The (100) surface of TiNiSb [F-43m] was studied in r²SCAN, where its WF equals 4.02 eV.
YVRu₂(110) [P4/mmm] was studied in r²SCAN, where its WF equals 3.57 eV.
The (20-21) surface of Rh3Sn2B [P6/mmm] was studied in GGA-PBEsol, where its WF equals 4.62 eV.
Within r²SCAN, Ta₂Mo₁₆H₃Te₂₄(010) [P1̄] is found to have a WF of 5.01 eV.
The (051) surface of Zr5In7Al5Sn3 [F222] was studied in LDA, where its WF equals 4.27 eV.
Zr₅Tl₄C₄(0001) [P3̄m1] was studied in r²SCAN, where its WF equals 3.75 eV.
Within LDA, the (0001) surface of Ti13Se12S14 [P-3m1] is found to have a WF of 6.24 eV.
The (0001) surface of Ti3C2Sb [P-3m1] was studied in r²SCAN, where its WF equals 5.23 eV.
Within r²SCAN, Nd₅NiBi₂(100) [Pbam] is found to have a WF of 2.94 eV.
Within r²SCAN, YThSi₂(221) [C2/c] is found to have a WF of 3.44 eV.
Within r²SCAN, the (110) surface of Mn2NbGa [Cmcm] is found to have a WF of 4.35 eV.
Rh₃Al₂S(001) [I4/mmm] was studied in r²SCAN, where its WF equals 5.16 eV.
The (110) surface of TiPt8 [I4/mmm] was studied in r²SCAN, where its WF equals 5.39 eV.
NaY₂S₃(011̄2) [P3̄m1] was studied in r²SCAN, where its WF equals 2.72 eV.
Within r²SCAN, CuGaAl(100) [F4̄3m] is found to have a WF of 4.29 eV.
Within r²SCAN, LaPd₂Ge(100) [Pnma] is found to have a WF of 2.66 eV.